| formula | symmetry | case | functional | remark | result |
|---|---|---|---|---|---|
| one Zr atom on free-standing graphene with a divacancy whose 4 rim atoms are replaced by N and O in turn | - | - | HSE06+rVV10 on r²SCAN+rVV10 geometries | the same calculation in r2SCAN+rVV10 missed its lab check | maximum binding energy over all sites, relative to the free atom (positive = bound) 7.57 eV; saddle-point energy for passing through, measured from the free-atom limit -4.51 eV; energy of the most strongly bound site measured from the adatom state on the pristine sheet -5.56 eV; energy relative to an adatom on the pristine sheet at the transition state for passing through -2.51 eV |
| InGaZnO₄ | P2/m | gallium antisite on the zinc site paired with a nitrogen substitutional on oxygen, Ga and Zn ordered in rows, charge 0, on the O site with 2 Ga at 1.89 to 1.90 Å and 2 Zn at 1.99 to 2.34 Å, atom: N with 3 Ga at 1.89 to 2.00 Å and 1 Zn at 1.96 Å, part of the defect | HSE06 ΔSCF on r²SCAN geometries | such values missed their lab check | ΔE_B(N 1s) relative to N_O (q = -1) 0.97 eV |
| Pt | Fm-3m | kink in the A step (close-packed, with a square microfacet) on the (111) surface, unreconstructed, from the vicinal (15 13 23) surface with kinks 12.5 Å apart and terraces 9.1 Å wide | r²SCAN+rVV10 on rescaled PBEsol geometries | this method missed its lab check; not converged with the slab's thickness or the k-mesh | kink energy 181 meV; estimated mean kink–kink distance for noninteracting thermal kinks at T = 25 °C 160 nm; estimated mean kink–kink distance for noninteracting thermal kinks at T = 200 °C 12 nm; estimated mean kink–kink distance for noninteracting thermal kinks at T = 400 °C 3.4 nm |
| dissociative (e,2e) ionization of gas-phase Ta(NH₂)₅ to NH₂⁺ and neutral Ta(NH₂)₄ | - | - | B2GP-PLYP-D3(BJ)//ωB97X-D3(BJ) | not checked against measurements | E_th (thermochemical, 0 K) 14.73 eV |
| Mo(110)-(2×1)-O (θ = 1/2, 3-fold hollow sites) | - | Si atom (bonded to 3 C and Cl) of intact adsorbed SiMe3Cl, surface concentration Γ = 0.89 nm⁻² | r²SCAN ΔSCF on r²SCAN+rVV10 geometries | not checked against measurements; at best metastable, as a reacted form is lower | Si 2p3/2 XPS chemical shift vs. Si bonded to 3 C and Cl in TMCS vapor with the work function of the adsorbate-free surface added -0.40 eV; initial-state part of the Si 2p3/2 shift (relative to Si bonded to 3 C and Cl in gaseous SiMe3Cl, after adding the adsorbate-free surface's work function) 1.31 eV; final-state (screening) part of the Si 2p3/2 shift (relative to Si bonded to 3 C and Cl in gaseous SiMe3Cl, after adding the adsorbate-free surface's work function) -1.71 eV |
| Si(100)-(2×1), with one H on each dimer atom | - | reaction Si-H* + Si3H8 → Si-SiH3* + SiH3(SiH3), 1.18 nm² cell | optB88-vdW//r²SCAN+rVV10 | r2SCAN+rVV10 missed its lab check on barriers | activation energy from the adsorbed state 2.28 eV; E_TS − E(separated reactants) 1.69 eV |
| carbon–gold neutral-atom pair in isolation | - | vs. E_cm, classical scattering on the repulsive part of V(r), lowest state found | scalar-relativistic r²SCAN | not checked against measurements | momentum-transfer cross section at 100 eV 2.69 Å²; momentum-transfer cross section at 300 eV 1.65 Å²; momentum-transfer cross section at 1000 eV 0.840 Å²; momentum-transfer cross section at 3000 eV 0.391 Å² |
| (Be, O)-codoped rock-salt Al₀.₆₇Sc₀.₃₃N with 2.08% of the cations replaced by Be and 2.08% of the anions by O | - | cell and ions relaxed to zero stress, single Al₃₁Sc₁₆BeN₄₇O SQS cell | r2SCAN meta-GGA | the same calculation in r2SCAN+rVV10 missed its lab check | E − E_wz 152.8 meV per formula unit |
| reaction Ti(C6H6)2* → Ti(cyclo[CCHCHCHCHCH])(C6H6)* + H* on Al-terminated γ-TiAl(110) | - | - | RPBE//rev-vdW-DF2 | this method puts whole depositions too far uphill | ΔE of reaction with adsorbates at infinite separation -0.65 eV |
| bare (101̄0)-oriented AlN substrate | - | etch step *AlCl + HCl(g) → *AlCl-Cl + H (on 1 N) (HCl splitting its H-Cl bond; once the site has reacted with 1 HCl), A_cell = 0.93 nm² | HSE06-D3(BJ)//r²SCAN+rVV10 | not checked against measurements | adsorption energy E_ads before reaction (negative = exothermic) -0.96 eV |
| monoclinic ZrO₂ | - | sulfur substitutional on oxygen, Wyckoff 4e, neighbour shell 3 × Zr + 1 × O, d_avg = 2.21 Å | HSE06 hybrid DFT | an unsure finite-size correction; the host's gap may be too narrow | (6+/4+) charge transition level above the VBM 1.42 eV; (6+/4+) charge transition level below the CBM 3.84 eV |
| gaseous OsO3F2⁺ | - | doublet, cation of: difluorotrioxoosmium | ωB97X-D3(BJ) | - | zero-point energy correction 0.367 eV; ω_min (harmonic) 101 cm-1; largest harmonic wavenumber 1148 cm-1 |